Calculated properties

rev-vdW-DF2 predicts that SiH3N(CH3)2(ads) on Mo3Si(110) with Si termination has a shortest N-Si distance (adsorbate N, surface Si) of 1.98 Å, a shortest Si-Mo distance (adsorbate Si, surface Mo) of 2.54 Å, a shortest Si-Si bond length at the adsorbate/surface interface of 2.59 Å, a shortest H-Mo distance (adsorbate H, surface Mo) of 1.82 Å, a d_C–N of the adsorbed species of 1.48 Å and a d_N–Si of the adsorbed species of 1.90 Å.

HSE06//r2SCAN+rVV10 gives the reaction HCl(g) → HCl(surface, split or whole) on α-Al2O3(0001) (initially bare) at a coverage of 5.1 HCl/nm² (in-plane supercell area: 1.37 nm2) (remark: not checked against measurements) an integral reaction energy at this coverage, averaged from zero coverage of -1.83 eV and a mean ΔE_rxn from 2.9 nm⁻² up to this coverage of -1.66 eV.

r2SCAN+rVV10 gives one Co atom on free-standing monolayer h-BN with a six-atom hole (one ring) whose 6 rim atoms each carry one H (where it lands) (remark: this method missed its lab check) a vertical distance from the sheet midplane of 1.54 Å.

PBEsol + Landauer transport predicts that interstitial O at the asymmetric 35.4° grain boundary (1 -4 1)/(-11 -4 5) (Σ27) in fcc Rh (site ranked 18 of 146 from the most stable by a learned potential, 1.09 solute atoms per nm²) (remark: the same calculation in r2SCAN missed its lab check on pure metals' clean boundaries) has an impurity-induced excess boundary resistance (resistance × area) of 0.012 fΩ m², an area-normalized resistance of 0.467 fΩ m², a mean electron reflectivity seen from the (1 -4 1) grain of 52.4 %, a mean electron reflectivity seen from the (-11 -4 5) grain of 52.0 % and a Landauer–Büttiker conductance per unit area of 1.117 ×10¹⁵ S/m².

r2SCAN+rVV10 predicts that HfCl4 on the bare Y2O3(111) surface, bixbyite structure (coverage 0.52 per nm², reacted: split into HfCl3 (on O and Y) and Cl (on Y), 1 Hf-Cl bond opened) (remark: not checked against measurements; other products may be lower) has an energy of reactive adsorption from the gas phase, negative for exothermic adsorption of -5.44 eV.

PBEsol + Landauer transport gives the bcc W(110) / 3 atomic planes of N-terminated rock-salt TiN(111) / bcc W(110) junction (listed from the bottom up, matched at 10:9:10 surface cells, strained by up to 1.3%, close-packed rows parallel) (remark: the same calculation in r2SCAN missed its lab check on sharp joins of pure metals; an idealized interface) an area-normalized resistance of 2.53 fΩ m², an average electron reflection coefficient of 69.3 % and a Landauer–Büttiker conductance per unit area of 0.2742 ×10¹⁵ S/m².

r2SCAN+rVV10 predicts that polar orthorhombic (Pca21) HfO2 with La on 12.5% of the cation sites and Nb on 12.5% of the cation sites (stress-free, one quasi-random Hf24La4Nb4O64 cell) (remark: not checked against measurements) has a bulk modulus (Voigt–Reuss–Hill average) of 157 GPa and a GH of 90 GPa.

rev-vdW-DF2//r2SCAN+rVV10 gives the reaction HfI3* + F* → Hf vacancy + HfFI3(g) at a top Hf atom (originally bonded to 6 F) on (100) HfF4 (in-plane supercell area: 1.52 nm2) (remark: not checked against measurements) an energy change on desorption of the etch product of 1.77 eV.

LAK on r2SCAN geometries gives an In atom (bonded to 5 O at 2.02 to 2.38 Å) in low-density non-crystalline InGaZnO4 (mass density 4.75 g/cm³) (non-defective cell, melt-quench realization 3) (remark: such values missed their lab check, which had only other elements; a learned potential made the glass) a ¹¹⁵In quadrupolar coupling constant C_Q of -362 MHz.

optB88-vdW//rev-vdW-DF2 gives WOBr2* dissociation to WOBr* + Br* at the (110) surface of tungsten (remark: the same calculation in rev-vdW-DF2 missed its lab check; an earlier saddle may be higher; the top lies below the separated reactants or products) a forward barrier Ea,fwd, referenced to the adsorbed reactant of -0.06 eV.

LAK predicts that O interstitial in an O-enriched TiN(001)/a-Ta2O5/TiN(001) stack (+5.2 O/nm²) (within the electrode, d = 2.3 Å from interface 1, 8.6×10¹³ cm^-2) (remark: one site in one model; the defect moves or rebonds away from this site; includes a wider rearrangement of the stack; only its sign was checked against measurements) has a ΔSBH for electrons (positive = increase in effective work function) of -0.07 eV.

RPBE//rev-vdW-DF2 predicts that the transfer of one hydrogen atom from CH3OH* to the surface, leaving CH2OH*, on Mo(110) initially covered with 2.3 Cp rings/nm² (periodic surface cell of 1.75 square nanometres) has an Ea of the reverse step, with the products adsorbed apart as the reference of 1.10 eV.

harmonic transition-state theory on RPBE//rev-vdW-DF2 predicts that the elementary step SiC(CH3)(NCH3)2* → Me-amd* + Si* on Ru(10-11) (Me-amd = N,N'-dimethylacetamidinate) (Me-amd: N,N'-dimethylacetamidinate) has a log10(kf/s⁻¹) at 200 °C of 12.6, a log10(kf/s⁻¹) at 300 °C of 12.7, a log10(kf/s⁻¹) at 400 °C of 12.7 and a log10 of the backward rate constant in site⁻¹ s⁻¹ at 300 °C and unit coverages of -0.7.

ωB97M-V/SMD//B3LYP-D4 with no outer waters predicts that [Mn(H2O)6]²⁺(aq) + C3H4N2(aq) ⇌ [Mn(C3H4N2)(H2O)5]²⁺(aq) + H2O (ligand, in any protonation state: pyrazole) (remark: this method missed its lab check; the method's mean absolute error on like measurements is 8.1 log units) has a base-10 logarithm of the binding constant K at 25 °C of 1.3 and a standard free energy of reaction (ΔG°_r, 25 °C) of -7.4 kJ/mol.

r2SCAN+rVV10//rev-vdW-DF2 gives CH* → C* + H* on N/Ti-terminated TiN(100) (remark: the same calculation in rev-vdW-DF2 missed its lab check) a forward barrier Ea,fwd, referenced to the adsorbed reactant of 1.50 eV.

r2SCAN+rVV10 predicts that La-doped layered hexagonal Al0.67Sc0.33N (16.7% of cation sites, layers held flat) (epitaxial constraint: wurtzite-phase (0001), biaxial strain -1%, single quasirandom configuration, Al24Sc16La8N48) has an average Bader charge of Al of 2.48 e, an average Bader charge of Sc of 1.86 e, an average Bader charge of La of 1.76 e and an average Bader charge of N of -2.15 e.

DFT (PBEsol) gives W at the coincidence interface of Ru(0001) with N-terminated TiN(111) (one solute atom per 1.01 nm², matched at 16:13 surface cells, rotated by 13.9°, TiN strained by 0.3% and 0.3%) (remark: the same calculation in r2SCAN missed its lab check; an idealized interface, with no sites tried inside the TiN) an effect of solute on work of separation, per solute atom, Rice-Wang (positive = cohesion-enhancing, negative = embrittling), Ru-side fracture surface carrying the solute of 0.68 eV.

HSE06 ΔSCF on r2SCAN+rVV10 geometries gives an F atom (in F4Hf; bonded to Hf, and to Si of the surface) of reacted HfF4 (turned into ClF4Hf (with Cl from the slab, on Si)) on dimerized Si(100) (2×1) with a monolayer of Cl, one on each dimer atom (0.85 nm⁻² coverage) (remark: its lab check passed, but had no case like this; other products may be lower) a F 1s binding energy (referenced to the vacuum level of the adsorbate-free surface, calibrated to one measured line) of 691.92 eV.

ωB97M-V//ωB97X-D3(BJ) gives the unimolecular decomposition of VBr3(g) to VBr2(g) and Br(g) (remark: not checked against measurements) a bond dissociation energy (BDE) at 0 K of 2.64 eV.

r2SCAN+rVV10 gives a free-standing (100) film of 6 cation layers cut from monoclinic (P21/c) HfO2 (with 2 NH3 taken up on each face per 27 Å² cell) (remark: not checked against measurements; the lowest empty level may be a vacuum state; sensitive to the arrangement of H; the k-mesh can miss a band edge) an E_vac − E_CBM averaged over both faces of 0.45 eV and a computed electronic band gap (counting any surface states) of 4.05 eV.

hybrid DFT (HSE06) predicts that a silicon dopant on a nitrogen site (Si_N) in wurtzite AlN (remark: not checked against measurements) has a FWHM at 300 K of the luminescence from electron capture by a centre of charge 0 of 0.58 eV.

B2GP-PLYP-D3(BJ)//ωB97X-D3(BJ) predicts that the gas-phase electron-impact dissociative ionization SiHClBr + e⁻ → Cl⁺ + SiHBr + 2e⁻ (remark: not checked against measurements) has a 0 K thermochemical threshold energy of 16.23 eV.

HSE06 (partly with r2SCAN force constants) + T-matrix and Boltzmann transport gives a substitutional calcium atom (Ca_C) in cubic diamond (C) (defects of charge -2, ignoring scattering from mobile carriers) (remark: the same calculation in r2SCAN missed its lab check on dopants that give free carriers; from a small supercell, whose images affect the defect strongly) a phonon thermal conductivity at 300 K and a defect density of 1 × 10¹⁷ cm⁻³ of 2590 W/mK, a lattice thermal conductivity at 300 K for a defect concentration of 1 × 10¹⁸ cm⁻³ of 2430 W/mK, a lattice heat conductivity for 1 × 10¹⁹ defects per cubic centimeter at 300 K of 1640 W/mK and a phononic thermal conductivity at 300 K with 1 × 10²⁰ defects per cubic centimeter of 501 W/mK.

hybrid DFT (HSE06) predicts that a tantalum dopant on a carbon site (Ta_C) in zinc-blende CSi (+3 charge state, Ta relaxes to an interstitial-like position next to the vacated site) has a minimum principal value of the onsite force-constant tensor Φii of the tantalum atom of 28.2 eV/Å², an on-site IFC of Ta (intermediate axis) of 41.3 eV/Å² and an on-site force constant of Ta along the stiffest direction of 41.3 eV/Å².